At the HSE06 on r2SCAN+rVV10 geometries level, Pbcn-Hf0.5Zr0.5O2 containing 3.12 at.% Y (cation basis) and 1.56 at.% F (anion basis) (stress-free, one quasi-random Zr16Hf15YO63F cell) (remark: not checked against measurements) shows a computed bandgap energy (counting any defect levels) of 6.22 eV.
According to r2SCAN on HSE06 geometries, a Tc_Ge center in rutile germanium dioxide (charge +1, spin 1, about C2h symmetry, nucleus: O with 1 Tc at 1.91 Å and 2 Ge at 1.91 to 1.95 Å, 1.91 Å from the atom with the most spin, mean of 2 alike) (remark: the ground state is unsure; in a test radical the isotropic part was over 25% off the all-electron value) has an isotropic part of the ¹⁷O hyperfine tensor of -2.57 MHz and a ¹⁷O anisotropic HFCC A_aniso (A∥ = A_iso + 2A_aniso) of 1.75 MHz.
According to transition-state theory on PBEsol with r2SCAN+rVV10's prefactor, a single copper adatom at the B-type step edge, with its triangular microfacet, on silver (111) (remark: the same calculation in r2SCAN+rVV10 missed its lab check on barriers; the prefactor is assumed, and may be tenfold off) has an exchange rate per path for step descent at 25 °C of 3.5e+09 s⁻¹, an exchange rate per path for step descent at 100 °C of 1.2e+10 s⁻¹ and an exchange rate per path for step descent at 250 °C of 5.4e+10 s⁻¹.
According to r2SCAN+rVV10, an unsupported (101) nanosheet comprising 8 cationic layers of orthorhombic Pca21-Hf0.5Zr0.5O2 (polar axis c, Hf and Zr in alternate planes, with 3 HCl taken up on each face per 37 Å² cell) (remark: not checked against measurements; it may have no barrier to the lower form; only metastable) has a cation Bader charge averaged over cation layer 1 (layer 1 at the positive polar face) of 2.59 e, a cation Bader charge averaged over cation layer 2 (layer 1 at the positive polar face) of 2.64 e, a cation Bader charge averaged over cation layer 3 (layer 1 at the positive polar face) of 2.66 e, a cation Bader charge averaged over cation layer 4 (layer 1 at the positive polar face) of 2.67 e, a cation Bader charge averaged over cation layer 5 (layer 1 at the positive polar face) of 2.68 e and a cation Bader charge averaged over cation layer 6 (layer 1 at the positive polar face) of 2.67 e.
According to optB88-vdW//rev-vdW-DF2, H elimination from adsorbed SiH2Cl2 to adsorbed SiHCl2 on Si-terminated RhSi(011) (MnP-type, lattice axes b < a < c) carrying 8.8 Cl/nm² (1.58 nm² cell) (remark: the same calculation in rev-vdW-DF2 missed its lab check on clean surfaces' barriers; the layer rearranges into a higher form than its reference, and a lower one may exist; an adsorbed state may be short-lived) has a reverse Ea relative to isolated adsorbed products of 1.02 eV.
According to r2SCAN+rVV10 on rescaled r2SCAN geometries, vacancy-trapped chlorine in tungsten (W) (space group Pm-3n, cubic) (the lowest of the inequivalent W sites, Cl next to 8 W, including the vacancy's formation, Cl taken from Cl2 gas) (remark: not checked against measurements) has a solution energy E_sol excluding zero-point energy of 4.39 eV and a heat of solution with the ZPE correction calculated in r2SCAN of 4.42 eV.
At the rev-vdW-DF2//r2SCAN+rVV10 level, the etch step (*Si)(*SiH)Si(OH)2 + H2O(g) → (*SiH)Si(OH)3 + *SiH (H2O breaking the Si-Si back bond; once the site has reacted with 1 H2O) on Si(110), with one H on each top Si atom (1.25 nm² cell) (remark: not checked against measurements) shows an adsorption energy E_ads before reaction (negative = exothermic) of -0.48 eV and an energy of reaction (infinitely separated reactants to product) of -1.44 eV.
According to LDA + Kubo-Greenwood on PBEsol geometries, amorphous solid Ru36W54C10 (melt-quenched, atoms at rest) (remark: the same calculation in r2SCAN missed its lab check on glasses; a learned potential made the glass) has a residual resistivity ρ0 of 127 uOhm cm.
According to r2SCAN+rVV10, the reaction Cu(CH3COO)* + Cl* → Cu vacancy + CuCl(CH3COO)(g) at a top Cu atom (originally bonded to 4 Cl) on CuCl2 surface with (001) orientation (1.67 nm² cell) (remark: not checked against measurements; a lower magnetic state may exist) has a desorption energy of the etching product of 3.01 eV.
According to r2SCAN ΔSCF on r2SCAN+rVV10 geometries, an O atom (bonded to C and Ti; accepting an H bond from N; one of 4 alike) of intact adsorbed Ti(OMe)4 on β-Si3N4(0001) surface with 6.0 NH2 and 6.0 NH groups per nm² (coverage 0.67 per nm²) (remark: its lab check passed, but had no case like this) has an O 1s core ionization energy (relative to the vacuum level of the surface with no adsorbate, calibrated using one experimental peak) of 535.25 eV.
According to RPBE on rescaled PBEsol geometries, a freestanding 1.1 nm (11-20) film of cobalt (Co) (space group P63/mmc, hexagonal) (9 atomic layers) (remark: this method missed its lab check on elements' work functions) has a WF of 4.27 eV.
At the rev-vdW-DF2 level, CoCp(CO)2 adsorbed on Si-terminated CoSi2(111) precovered with 8.1 Cl per nm² (1.49 nm² cell) (remark: the surface itself rearranges) shows a length of the longest Co-C bond within the adsorbed species of 2.11 Å, a longest carbon-carbon bond length in the adsorbate of 1.44 Å and a C-O bond length of the adsorbed species of 1.16 Å.
According to rev-vdW-DF2, Mo((CH3)3CN)2(N(CH3)2)2 adsorbed on Si-terminated tetragonal MoSi2(112) precovered with 4.8 H per nm² (1.65 nm² cell) (remark: this method missed its lab check on clean surfaces) has a ΔE_ads (negative for stable adsorption) of -2.85 eV and a change in adsorbate binding energy from the clean surface (positive = weakened, negative = strengthened) of 0.23 eV.
At the DFT (r2SCAN) level, S_C-H_i in 4H-silicon carbide (on the quasi-cubic site of C, net spin 0 μB at charge +3 and 1 μB at charge +2) (remark: a lower electronic state was found; it has rearranged away from the named sites; one charge is never the lowest (negative U); the pair isn't bound at some charges; from an extrapolated curve; such values missed their lab check) shows an E_rel (q = +2, from the q = +3 geometry) of 1.21 eV.
At the r2SCAN on HSE06 geometries level, Ti_Al-Zn_Al in aluminum nitride (AlN) (charge -1, spin 1/2, about Cs symmetry, nucleus: N with 2 Al at 1.84 Å, 1 Ti at 1.90 Å and 1 Zn at 2.05 Å, 1.9 Å from the atom with the most spin) shows a CQ(¹⁴N) of -1.17 MHz and a spin-up minus spin-down electron count in the atom's Voronoi cell of -0.012 electrons.
According to ωB97X-D3(BJ), the TS of the protolysis Al(C2H5)3(g) + CH3SH(g) → Al(C2H5)2(CH3S)(g) + C2H6(g) (singlet path) has a r(Al–C) for the bond being broken of 2.10 Å, a MBO(Al–C) for the breaking bond of 0.71, a r(H–S) for the bond being broken of 1.56 Å, a MBO(H–S) for the breaking bond of 0.57, a length of the forming Al–S bond of 2.39 Å and a Mayer bond order (MBO) of the Al–S bond being formed of 0.59.
According to hybrid DFT (HSE06), a S_Zn center in sphalerite (zinc sulfide) (net spin 0 μB at charge 0 and 1 μB at charge -1) (remark: the carrier changes its orbital on the way; one vibration describes it poorly; such barriers missed their lab check, and real ones can be far lower) has an electron capture barrier from Marcus theory (initial charge state 0) of 0.02 eV and a Marcus barrier for hole capture in charge state -1 of 0.18 eV.
According to rev-vdW-DF2, the reaction Ir(EtCp)(cod)* + O* → Ir(cyclo[CCH2CH2CHCHCH2CH2CH])(EtCp)* + OH* on Ir(211) (cod: 1,5-cyclooctadiene) (remark: this method puts whole depositions too far uphill; an adsorbate's ring lies on the surface, and has nearly left its metal) has a ΔrE for separately adsorbed species of -1.23 eV.
According to rev-vdW-DF2//r2SCAN+rVV10, the reaction PH2C(CH3)3(g) → PHC(CH3)3* + H* (dissociative adsorption) at the two atoms of one dimer (bare As and bare As) on adsorbate-free GaAs(001)-β2(2×4) (the dimer is a top one, 2.55 nm² cell) (remark: r2SCAN+rVV10 missed its lab check on barriers) has a transition-state energy relative to the separated reactants of 0.44 eV and a reverse barrier from an intermediate of 0.82 eV.
According to r2SCAN+rVV10//rev-vdW-DF2, the reaction RuOF4* → RuF4* + O* on Ru(0001) precovered with 15.7 Zn per nm² (1.02 nm² cell) (remark: the same calculation in rev-vdW-DF2 missed its lab check on clean surfaces' barriers; the barrier may be far too high, as the path may not begin at the reactant's lowest pose) has an ETS − E(gas-phase reactant) of -3.41 eV.
According to HSE06 on r2SCAN+rVV10 geometries, monoclinic (P21/c) HfO2 with Gd on 6.25% of the cation sites and compensating vacancies on 1.56% of the O sites (clamped to the polar phase's (111) plane at +2% biaxial strain, in its own lowest orientation, one quasi-random Hf30Gd2O63 cell) (remark: not checked against measurements; 4f levels left out) has an E_HOMO − E_HOMO(polar Pca2_1 film), anion-aligned of -0.13 eV and a conduction-band offset relative to the polar Pca21 film (anion-aligned) of 0.23 eV.
According to PBEsol on HSE06 geometries, Sn on Ga's site next to a vacancy of Ga in wurtzite GaN (space group P63mc) (charge 0, spin 1, about Cs symmetry, nucleus: Sn with 4 N at 1.98 to 2.11 Å, part of the defect, 4.62 Å from the atom with the most spin) (remark: the isotropic part lacks core polarization) has an isotropic ¹¹⁹Sn hyperfine coupling constant A_iso of 21.8 MHz and a ¹¹⁹Sn dipolar hyperfine coupling T (A∥ = a_iso + 2T) of -1.72 MHz.
According to harmonic transition-state theory on RPBE//rev-vdW-DF2, the surface reaction Rh(hfac)(CO)2* -> Rh(hfac)(CO)* + CO* over the (211) facet of Rh precovered with 10.1 H per nm² (1.78 nm² cell, hfac: hexafluoroacetylacetonate) (remark: may be too fast, as any rise to the separated fragments isn't counted) has a log10 of the reactive uptake coefficient at 300 °C, excluding site blocking by the layer of -8.3.
At the r2SCAN+rVV10 level, a short-circuited RuAl(110)/Hf0.5Zr0.5O2(001)/RuAl(110) capacitor with a ferroelectric Pca2_1 film (8 cation planes thick, ordered alloy, CsCl-type RuAl strained to fit the film, abrupt single-domain model, polarization counted from cubic fluorite, with 1/2 O added for each outermost cation at its top interface, polarized toward the top interface, planes counted from the interface that the polarization points away from) (remark: not checked against measurements) shows a DOS at the Fermi level in cation layer 1 of 0.063 per eV per cation, a DOS at the Fermi level in cation layer 2 of 0.0032 per eV per cation, a DOS at the Fermi level in cation layer 3 of 0.00023 per eV per cation, a DOS at the Fermi level in cation layer 4 of 1.8e-05 per eV per cation, a DOS at the Fermi level in cation layer 5 of 2.1e-05 per eV per cation and a DOS at the Fermi level in cation layer 6 of 0.00029 per eV per cation.
According to HISS, F on O's site next to interstitial H in α-quartz SiO2 (space group P3221) (net spin 1 μB at charge -1 and 0 μB at charge -2) (remark: it has rearranged away from the named sites; one charge is never the lowest (negative U); the pair isn't bound at some charges; such values missed their lab check) has an E_rel (q = -1, from the q = -2 geometry) of 1.92 eV and an E_rel (q = -2, from the q = -1 geometry) of 2.26 eV.
According to DD-RSH-CAM, an Ag_i center in Aurivillius-phase strontium bismuth tantalate (space group Cmc21, orthorhombic) (remark: a lower state may be missing; less sure for a partly filled d or f shell; a charge may not be stable; this method missed its lab check) has a (+3/+2) thermodynamic transition level above the valence band edge of 1.19 eV, a (+3/+2) thermodynamic transition level below the conduction band edge of 3.25 eV, a (+2/+1) thermodynamic transition level above the valence band edge of 1.32 eV and a (+2/+1) thermodynamic transition level below the conduction band edge of 3.11 eV.
At the B3LYP-D4/C-PCM level, NH4⁺-assisted cleavage by F⁻ of the Si–N bond in a Si(CH3)3-NHSiH3 cluster representing SiCN in water (3 further explicit waters, etchant at 1 mol/L, its parts already together, associative path) (remark: this method missed its lab check; ωB97M-V's Si-N barriers are far below those from measured etch rates) shows a ΔG at 25 °C from the lower to the upper of the two points defining the ωB97M-V barrier of 81.4 kJ mol⁻¹.
At the DD-PBE0 on HSE06 geometries level, C_O-Ta_Hf in monoclinic hafnium oxide (charge -2, spin 1/2, on the O site with 4 Hf at a mean 2.20 Å, about C1 symmetry, nucleus: Ta with 1 C at 2.03 Å and 6 O at 2.08 to 2.28 Å, part of the defect and with the most spin) (remark: transition-metal guests' couplings missed their lab check; much of the isotropic part may be the PAW potential's error; the PAW potential made test molecules' isotropic parts too large; the orbital term is left out, and may be large; the isotropic part lacks core polarization) shows an isotropic part a_iso of the ¹⁸¹Ta hyperfine tensor of -494 MHz.
According to PBE0-D3(BJ)/SMD//B3LYP-D4, aqueous Si-O scission with F⁻ as the etching species (Si(OSiH3)(OH)2-OSiH3 cluster for SiO2) (no further explicit waters, etchant at 1 mol/L, associative path) (remark: this method missed its lab check; the change with temperature is unreliable; with so few waters the barrier may be far off) has a log10 of the per-bond transition state theory rate in s⁻¹ at 80 °C in 1 M etchant of 6.8.
At the RPBE//rev-vdW-DF2 level, *Hf(NH3)I2 → *Hf(NH2)I2 + *H on the Hf/N-terminated HfN(100) facet (remark: the barrier may be too low, as DFT didn't follow the whole path) shows an ETS − EIS, with the adsorbed reactant as initial state of 0.67 eV.
At the HSE06 on r2SCAN geometries level, an O atom (bonded to 5 Zn; to 4 Zn without the defect; 3.56 Å from the defect) at an O vacancy (charge +2; the missing O was bonded to 4 Zn; nearest metals Zn at 2.3 Å, Zn at 2.4 Å, Zn at 2.6 Å, Zn at 3.3 Å and Zn at 3.4 Å) in a-GaZnO (Ga:Zn = 1:5) (remark: such values missed their lab check; a learned potential made the glass) shows a C_Q (e²qQ/h) of ¹⁷O of 2.63 MHz.
At the DFT (r2SCAN) level, tin-doped HfO2 in the polar Pca2_1 phase, Sn on 6.25% of cation sites ((001) film at +2% biaxial strain, one quasi-random Hf30Sn2O64 cell, uniform polarization reversal with the polar and spacer layers swapping roles) (remark: not checked against measurements) shows a ΔEsw (switching barrier) of 5.2 meV per formula unit, an energy of the polarization-reversed state with respect to the starting state, for a fixed dopant arrangement of 0.0 meV per formula unit and a spontaneous polarization Ps (half the switched charge along c) of 39.6 μC/cm².